First-principles data

gaseous Ti(OMe), name: methoxotitanium; ωB97M-V without VV10//ωB97X-D3(BJ) (remark: a ground state's spin is unsure); μ_tot 0.80 D
freestanding (001)-oriented brookite (Pbca) TiO₂ film 6 cation layers thick, hkl in the 9.2 × 5.4 × 5.1 Å cell setting, 5 H₂O/50 Å² adsorbed on each face; r²SCAN+rVV10 (remark: not checked against measurements; some molecules are loosely bound and turn easily; sensitive to the arrangement of H); interlayer relaxation between cation layers 1 and 2 relative to the bulk (numbered from the surface with the higher vacuum level) -0.4 %; interlayer relaxation between cation layers 2 and 3 relative to the bulk (numbered from the surface with the higher vacuum level) 0.0 %; interlayer relaxation between cation layers 3 and 4 relative to the bulk (numbered from the surface with the higher vacuum level) -0.3 %; interlayer relaxation between cation layers 4 and 5 relative to the bulk (numbered from the surface with the higher vacuum level) 0.5 %; interlayer relaxation between cation layers 5 and 6 relative to the bulk (numbered from the surface with the higher vacuum level) -0.6 %
baddeleyite (ZrO₂), complex formed by Cl on the O site and C on the O site (ClO–CO), charge +3, at a 3-fold site of O, C1 symmetry, local vibrational mode: the only one, mainly a stretch of O-C; r2SCAN; proportion of the vibrational mode's kinetic energy localised on the carbon of the defect 0.65; fraction of the mode's kinetic energy on one O atom 1.44 Å from the defect C atom 0.27; fraction of the mode's kinetic energy on one O atom 1.52 Å from the defect C atom 0.04
oxygen vacancy (V_O) in amorphous indium gallium oxide with In:Ga = 1:2, number of atoms: 180, sample index: 5; HISS + transition-state theory with r²SCAN prefactors (remark: a learned potential made the glass; not checked against measurements; the highest saddle's energy is only estimated); log10 D (cm²/s) at 100 °C, q = +2 -21.6; log10 D (cm²/s) at 200 °C, q = +2 -17.4; log10 D (cm²/s) at 300 °C, q = +2 -14.6; log10 D (cm²/s) at 400 °C, q = +2 -12.7
gas-phase reaction Cu(nacnac)(NH3) → Cu(nacnac) + NH3, nacnac: N,N'-dimethyl-2,4-pentanediiminato; PBE0-D3(BJ); length of the Cu-N bond to the dissociating ligand before dissociation 2.006 Å; total Wiberg-Mayer bond index to the leaving ligand 0.28; relaxed bond stiffness (inverse compliance) of the bond being cleaved 95 N/m; net Bader charge on the leaving group in the reactant 0.10 e; unrelaxed electronic dissociation energy 100 kJ mol⁻¹
a 2-atom Ni cluster on monolayer h-BN, lowest form found, unreacted with the surface; HSE06+D3(BJ)//r²SCAN+rVV10 (remark: the same calculation in r2SCAN+rVV10 missed its lab check; the program warned about an electronic state); −E_form per atom of the adsorbed cluster, relative to isolated adatoms (positive = stable) 0.97 eV; energy to remove one atom from the cluster as an isolated adatom 1.93 eV; cluster binding energy per atom with respect to atoms in vacuum (> 0 if bound) 1.20 eV
bond scission of adsorbed WF₃ that gives WF₂* and F* on tungsten (110); optB88-vdW//rev-vdW-DF2 (remark: the same calculation in rev-vdW-DF2 missed its lab check); activation energy from the adsorbed reactant 0.66 eV
amorphous phase of In-Ga-Zn-O with 2:1:1 cation stoichiometry, Ga atom (with a share of the trapped electrons; neighbours O at 1.84, 1.86 and 1.94 Å; nearest metal Ga at 2.47 Å; 2.68 Å from the defect) at an O vacancy holding one H (charge -1; as H on metal; the missing O was bonded to 1 In, 1 Ga and 2 Zn; nearest metals In at 1.8 Å, Zn at 2.0 Å, Zn at 2.3 Å, Ga at 2.7 Å and Ga at 3.5 Å); LAK ΔSCF on r²SCAN geometries (remark: not checked against measurements; a learned potential made the glass; it may ionize in a larger cell; metals trap two of the electrons, and in HSE06 such forms are almost never as stable as charge +1; without the cell's charged background, about 0.2 eV higher per unit of positive charge); Ga 2p BE shift vs. mean Ga BE of the defect-free film -0.83 eV
diamond cubic Si (Fd3̄m, cubic), complex formed by interstitial C and a substitutional Sb dopant (Cᵢ–Sb_Si), charge 0, spin 1/2, about Cs symmetry, nucleus: Si with 1 C at 1.77 Å, 2 Si at 2.31 Å and 1 Sb at 2.67 Å, 2.74 Å from the atom with the most spin; HSE06 (remark: the isotropic part lacks core polarization); A_iso(²⁹Si) -29.0 MHz; b(²⁹Si) (A∥ = a + 2b) 0.62 MHz
single silicon vacancy near the boundary between SiO₂ and (001) Si₀.₇₅Ge₀.₂₅ epitaxially strained to Si, depth in Si₀.₇₅Ge₀.₂₅ = 3.3 Å relative to interface 2, first-shell neighbours 1×Ge, 3×Si; HSE06 (remark: one site in one model; one charge is only metastable; the defect moves or rebonds away from this site; a nearby site is lower; a lower state of another sort isn't counted; not converged with the cell's size; this method missed its lab check; includes rebonding); offset ΔQ of the potential energy minima in the configuration coordinate diagram, +2/0 21.1 amu^½ Å
Si(110)–SiO₂ interface, Si atom (bonded to 3 O at 1.60 to 1.65 Å and 1 Si at 2.31 Å; 1.3 Å from the defect's centre; 2.1 Å into the amorphous SiO2 from the interface) at an O vacancy (charge 0; 2.5 Å into the amorphous SiO2 from the interface) in a stack; PBEsol ΔSCF on HSE06 geometries (remark: atoms' shifts narrowly missed their lab check; one small model of the interface; the frozen core made Si's shifts 12% too large in test molecules); Si 2p BE shift vs. the same atom without the defect -0.72 eV; initial-state contribution to the Si 2p core-level shift relative to the same atom without the defect -0.32 eV; final-state term of ΔE_B(Si 2p) relative to the same atom in the defect-free model -0.40 eV
the reaction CHCO* → CHC* + O* on Mo(111); optB88-vdW//rev-vdW-DF2 (remark: the same calculation in rev-vdW-DF2 missed its lab check); activation energy from the adsorbed reactant 0.74 eV
LaAlO₃ glass, reaction La-O + NH3 → La-NH2 + H-O of one molecule with one La-O bond, at one 2.37 Å bond picked for a low product, with the attacked La bonded to 6 O, and the leaving O to 4 La at angles of 96°, 115° and 138° to the bond; transition-state theory on r²SCAN+rVV10 (remark: not checked against measurements; a learned potential made the glass; other bonds change too; the search is unsure in glasses with a metal; includes the molecule's move from another atom, where it may react more easily; the attacked bond doesn't fully break; no tunnelling or back reaction); log10 of the first-order rate constant in s⁻¹ at 400 °C for a molecule adjacent to the bond 0.6; log10 of the first-order rate constant in s⁻¹ at 900 °C for a molecule adjacent to the bond 6.0
uncovered (111) face of rhodium, N atom (in C2CoNO3; bonded to O and Co) of reacted Co(CO)3(NO) (split into C2CoNO3 (on Rh) and CO (on Rh)), surface concentration Γ = 1.01 nm⁻²; r²SCAN+rVV10 (remark: other products may be lower); length of the N–O bond 1.15 Å; length of the N–Co bond 1.62 Å; height h above the top non-H atom of the adsorbate-free slab 3.4 Å
HfO₂ on In₃GaZn₂O₈ (both amorphous), Hf atom (bonded to 6 O at 1.99 to 2.25 Å; 2.4 Å from the defect's centre; 0.5 Å into the amorphous HfO2 from the interface) at an O vacancy (charge 0; 1.6 Å into the amorphous In3GaZn2O8 from the interface) in a stack; HSE06 (remark: one small model of the interface); IAO partial charge on Hf in the ground state 1.51 e
amorphous SiO₂ surface with an OH density of 4.1 nm⁻², reaction O-H* + HfCl4 → O-HfCl3* + HCl at a full inhibitor layer of acetic acid (bound by AcOH + OH* → C2H3O2* + H2O; 3.4 per nm²), 1.45 nm² periodic slab model; r²SCAN+rVV10 (remark: one patch of a glass that a learned potential made; the slab has a lower form); reacting H···Cl separation at the transition state 1.38 Å; reacting Hf···O separation at the transition state 2.15 Å; reacting O···H separation at the transition state 1.53 Å; reacting Hf···Cl separation at the transition state 2.72 Å
uncovered (111) face of iridium, Ga atom (in C2H6Ga; bonded to 2 C, and to 3 Ir of the surface) of the adsorbed product of the step GaMe3 → GaMe2* + Me*, surface concentration Γ = 0.98 nm⁻²; r²SCAN ΔSCF on r²SCAN+rVV10 geometries (remark: its lab check passed, but had no case like this; its calibration, in a metal, may not carry over; the product may have lower forms); Ga 2p3/2 core-level binding energy relative to E_F (calibrated against one experimental peak) 1115.90 eV
AlH2Br adsorbed on Al-terminated Al3Ti(110); rev-vdW-DF2; nearest-neighbour distance from adsorbate Al to surface Al 2.63 Å; d_min(Al–Ti), adsorbate Al to surface Ti 2.69 Å; d_min(H–Al), adsorbate H to surface Al 1.75 Å; d(Al–Br) in the adsorbate 2.32 Å; d(Al–H) in the adsorbate 1.80 Å
the reaction CH3CH(CH3)CH(CH3)CH3* → CH3CH(CH3)C(CH3)CH3* + H* on Ru/Si-terminated CsCl-type RuSi(110); optB88-vdW//rev-vdW-DF2 (remark: the same calculation in rev-vdW-DF2 missed its lab check; the barrier may be too low, as DFT didn't follow the whole path); activation energy from the adsorbed reactant 1.47 eV; apparent activation energy relative to the gas-phase reactant 0.78 eV
amorphous InGaZnO4, O atom (neighbours Ga at 1.84 Å (which has 4 O), Ga at 1.87 Å (5 O), In at 2.09 Å (5 O); 2.75 Å from the defect) at an O vacancy holding one H (charge +1; as H on metal; the missing O was bonded to 1 In, 1 Ga and 1 Zn; nearest metals Ga at 2.0 Å, In at 2.3 Å, Zn at 2.5 Å, Ga at 2.8 Å and Ga at 3.2 Å); r²SCAN ΔSCF (remark: not checked against measurements; a learned potential made the glass; without the cell's charged background, about 0.2 eV higher per unit of positive charge); O 1s BE shift vs. mean O BE of the defect-free film 0.35 eV
neutral Br atom interacting with a neutral Ru atom in vacuum, pair energy minus the sum of the isolated-atom energies, lowest state found; scalar-relativistic LDA (remark: not checked against measurements); interatomic potential energy U(r) at r = 2.2 Å -4.168 eV
amorphous HfO2 with 6.7 OH per nm², surface O atom (bonded to H and Hf, and to Al of the adsorbate; donating an H bond to O; 0.1 Å below the adsorbate-free surface's top heavy atom) beside intact adsorbed AlMe3, coverage 0.84 per nm²; r²SCAN+rVV10 (remark: one small patch, and a learned potential made the glass; a bond of the surface opens); length of the O–H bond 1.01 Å; length of the O–Hf bond 2.07 Å; O(surface)-Al(adsorbate) bond distance 1.81 Å; H···O hydrogen-bond length (as donor) 1.54 Å
neutral Cr atom interacting with a neutral Te atom in vacuum, energetically most favorable electronic state identified; scalar-relativistic r²SCAN; energy spacing of the two most stable electronic configurations identified at an interatomic distance of 1.2 Å 0.32 eV; energy spacing of the two most stable electronic configurations identified at an interatomic distance of 1.3 Å 0.53 eV; energy spacing of the two most stable electronic configurations identified at an interatomic distance of 1.4 Å 0.50 eV; energy spacing of the two most stable electronic configurations identified at an interatomic distance of 1.5 Å 0.10 eV; energy spacing of the two most stable electronic configurations identified at an interatomic distance of 1.6 Å 0.38 eV; energy spacing of the two most stable electronic configurations identified at an interatomic distance of 1.8 Å 0.73 eV
clean alpha-Al₂O₃ (0001), ordered monolayer of the sulfonic acid C12H26O3S (R-SO3H → RSO3* + H*, R = dodecyl, H* on a surface anion), coverage 3.41 molecules nm⁻², 2 per surface cell; rev-vdW-DF2 (remark: this kind of calculation missed its lab check; such tilts were far too large); average tail tilt angle from the surface normal 51.5 deg